Calculated properties

* low-density a-InGaZnO4 (ρ = 5.24 g/cm³), O atom (bonded to 1 In and 2 Zn; to 1 In and 3 Zn without the defect; 3.81 Å from the defect) at interstitial H (charge -1; as H on metal; nearest metals In at 1.9 Å, In at 2.1 Å, Ga at 3.1 Å, Zn at 3.3 Å and Zn at 3.5 Å): DFT-r2SCAN (remark: not checked against measurements; a learned potential made the glass; usually not the lowest form at this charge; without the cell's charged background, about 0.2 eV higher per unit of positive charge; with the core hole its sign may differ) initial-state O 1s binding-energy shift (relative to its element's mean in the defect-free film) -0.24 eV, initial-state O 1s binding-energy shift (relative to the same atom without the defect) -0.14 eV
* amorphous In-Ga-Zn oxide (In:Ga:Zn = 1:3:2), O atom (of a hydroxyl; neighbours Zn at 2.01 Å (which has 4 O), Ga at 2.03 Å (4 O); H at 0.984 Å; 0.98 Å from the defect) at interstitial H (charge -1; as a hydroxyl; nearest metals Zn at 2.6 Å, Ga at 2.6 Å, Ga at 2.7 Å, In at 3.3 Å and In at 3.3 Å): DFT-r2SCAN (remark: not checked against measurements; a learned potential made the glass; metals trap two of the electrons, and in HSE06 such forms are almost never as stable as charge +1; without the cell's charged background, about 0.2 eV higher per unit of positive charge; with the core hole its sign may differ) initial-state O 1s binding-energy shift (relative to its element's mean in the defect-free film) 0.59 eV, initial-state O 1s binding-energy shift (relative to the same atom without the defect) 0.64 eV
* amorphous In-Zn-O with In:Zn = 1:1, O atom (bonded to 3 In and 1 Zn; 3.83 Å from the defect) (the lower in shift of 2 such) at an O vacancy (charge +2; the missing O was bonded to 4 In; nearest metals In at 1.8 Å, In at 2.3 Å, In at 2.7 Å, In at 2.7 Å and In at 3.4 Å): DFT-r2SCAN (remark: not checked against measurements; a learned potential made the glass; the structure isn't a minimum in HSE06; includes a lasting rearrangement of the glass; without the cell's charged background, about 0.2 eV higher per unit of positive charge; with the core hole its sign may differ) initial-state O 1s binding-energy shift (relative to its element's mean in the defect-free film) -0.19 eV, initial-state O 1s binding-energy shift (relative to the same atom without the defect) -0.17 eV
* amorphous In-Ga-Zn oxide (In:Ga:Zn = 3:1:2), O atom (bonded to 2 In, 1 Ga and 1 Zn; 2.74 Å from the defect) at an O vacancy (charge 0; the missing O was bonded to 2 In and 1 Ga; nearest metals In at 1.5 Å, In at 1.6 Å, Ga at 2.9 Å, Ga at 3.1 Å and In at 3.4 Å): DFT-r2SCAN (remark: not checked against measurements; a learned potential made the glass; it may ionize in a larger cell; includes a lasting rearrangement of the glass; with the core hole its sign may differ) initial-state O 1s binding-energy shift (relative to its element's mean in the defect-free film) 0.09 eV, initial-state O 1s binding-energy shift (relative to the same atom without the defect) 0.13 eV